Calculations on CH3 adsorbed on Si-terminated MnP-type RhSi(011) (axes b < a < c) precovered with 4.4 CH2CHCH2 per nm² (lateral cell area: 1.58 nm²) with rev-vdW-DF2 (remark: the layer rearranges into a higher form than its reference, and a lower one may exist) yield a shortest bond from adsorbate C to surface Si of 1.91 Å and a C-H bond length within the adsorbate of 1.10 Å.
Calculations on CH<sub>2</sub>/CH<sub>3</sub>-covered δ-Ni<sub>2</sub>Si(100) (b < a < c, Ni-terminated, 7.6 CH<sub>3</sub>/nm²) (lateral cell area: 1.05 nm²) with rev-vdW-DF2 (remark: the search may have missed a lower arrangement of the layer) yield a shortest bond from adsorbate C to surface Si of 1.96 Å, a shortest bond from adsorbate C to surface Ni of 2.02 Å and a C-H bond length within the adsorbate of 1.10 Å.